{"compound": "MoAg₂Br₆", "space_group": "R-3", "method": "r2SCAN+rVV10", "formation energy [eV/atom]": -0.56}